Calculated properties

BaAs2 (space group Pc), Pb-for-As substitution (site 4 of 6), 1-in-24 replacement by DFT (r2SCAN) → cell parameter a 6.620 Å, lattice parameter b 12.92 Å, unit-cell edge length c 8.185 Å, mean dopant–neighbour distance over the 2 closest atoms 2.717 Å, volume change per atom 1.944 %
6H-barium ruthenate (space group P63/mmc), K-for-Ba substitution (site 1 of 2), 1-in-6 replacement by DFT (r2SCAN) → cell parameter a 5.700 Å, unit-cell edge length c 13.94 Å, mean dopant–neighbour distance over the 12 closest atoms 2.875 Å, volume change per atom -0.978 %
Y2HfO5 (space group C2/c), In-for-Hf substitution, 1-in-4 replacement by DFT (r2SCAN) → cell parameter a 11.83 Å, lattice parameter b 5.508 Å, unit-cell edge length c 7.649 Å, mean dopant–neighbour distance over the 6 closest atoms 2.177 Å, volume change per atom 0.735 %
TiRu2Si (space group Fm-3m) by DFT (r2SCAN) → cell parameter a 5.960 Å, crystal density 8.725 g/cc, average distance from each atom to its closest neighbor 2.581 Å, shortest interatomic distance d_min 2.581 Å [lab value: a = 5.96 Å (L2_1, powder, XRD Rietveld refinement)]
θ-CuGa2 (space group P4/mmm), Zn-for-Cu substitution, 1-in-8 replacement by DFT (r2SCAN) → cell parameter a 2.827 Å, unit-cell edge length c 5.787 Å, mean dopant–neighbour distance over the 12 closest atoms 2.697 Å, volume change per atom 1.418 %
Mg3AuAg2 (space group P-3m1) by DFT (r2SCAN) → cell parameter a 4.646 Å, unit-cell edge length c 11.41 Å
YCd2SbO6 (space group R3), Mo-for-Sb substitution, 1-in-4 replacement by DFT (r2SCAN) → cell parameter a 5.596 Å, unit-cell edge length c 14.53 Å, mean dopant–neighbour distance over the 6 closest atoms 1.979 Å, volume change per atom -0.198 %
Ba2Nb5O9 (space group P4/mmm), La-for-Ba substitution, 1-in-4 replacement by DFT (r2SCAN) → cell parameter a 4.184 Å, unit-cell edge length c 12.13 Å, mean dopant–neighbour distance over the 12 closest atoms 2.857 Å, volume change per atom -0.719 %
Ba4PtP (space group C2/c) by DFT (r2SCAN) → cell parameter a 9.265 Å, lattice parameter b 19.16 Å, unit-cell edge length c 7.938 Å, crystal density 4.492 g/cc, average distance from each atom to its closest neighbor 3.135 Å, β angle of the conventional unit cell 125.5 °
Al4N2PAs (space group P3m1) by DFT (r2SCAN) → cell parameter a 3.524 Å, unit-cell edge length c 11.52 Å
Nb3Si2 (space group P4/mbm) by DFT (r2SCAN) → cell parameter a 6.724 Å, unit-cell edge length c 3.506 Å
Sb3AsS6 (space group P21/m), Bi-for-S substitution (site 3 of 6), 1-in-24 replacement by r2SCAN+D3(BJ) → cell parameter a 11.44 Å, lattice parameter b 3.767 Å, unit-cell edge length c 12.14 Å, d_avg (doped site to nearest atom) 2.976 Å, volume change per atom 2.561 %
TiPt2CuAl2 (space group P2/m) by DFT (r2SCAN) → cell parameter a 4.662 Å, lattice parameter b 7.947 Å, unit-cell edge length c 5.287 Å, crystal density 10.24 g/cc, average distance from each atom to its closest neighbor 2.486 Å, β angle of the conventional unit cell 113.1 °
Mg4Rh5Zn (space group P4/mmm) by DFT (r2SCAN) → cell parameter a 3.071 Å, unit-cell edge length c 15.34 Å, crystal density 7.776 g/cc, average distance from each atom to its closest neighbor 2.650 Å, shortest interatomic distance d_min 2.597 Å
Al4Zr2C5 (space group C2/m), Co-for-Al substitution (site 2 of 2), 1-in-12 replacement by DFT (r2SCAN) → cell parameter a 5.797 Å, lattice parameter b 3.347 Å, unit-cell edge length c 13.70 Å, mean dopant–neighbour distance over the 4 closest atoms 2.050 Å, volume change per atom -0.533 %
AuCu7 (space group Fm-3m) by DFT (r2SCAN) → cell parameter a 7.333 Å